{"formula": "amorphous SiO2 network", "case": "one Xe atom", "xc": "r²SCAN+rVV10", "remark": "not checked against measurements; a learned potential made the glass", "barrier to permeation (highest point of the easiest path through the glass, relative to the free gas, median over 5 cells) [eV]": 2.44, "barrier to permeation with zero-point energy (highest point of the easiest path through the glass, relative to the free gas, median over 5 cells) [eV]": 2.46, "barrier to diffusion (highest point of the easiest path through the glass, relative to the lowest site, median over 5 cells) [eV]": 2.74, "barrier to diffusion with zero-point energy (highest point of the easiest path through the glass, relative to the lowest site, median over 5 cells) [eV]": 2.75}